DFT results

According to TM, vanadium(IV) oxybromide (Immm) has a magnetization M of 0.2 μB per atom.

At the LDA level, vanadium niobium oxide (VNbO4) (Pmma) shows a magnetization M of 0.3 μB per atom.